First-principles data

Compound  Symmetry  Method  Volume [Å³ per atom]
orthorhombic Cs3InSb2  Ibam  r2SCAN+rVV10  46.1